[r²SCAN] TlMoO4 (P-3m1, trigonal), no spin: V/N = 19 Å3/atom